DFT results

Q: What does r2SCAN's bands with HSE06's correction to the gap (without spin-orbit coupling) give for ZnScGaO4 (R3m) (temperature: 300, carriers: electrons, doping: 19)?
A: The theoretical band gap of the band structure used is 4.20 eV.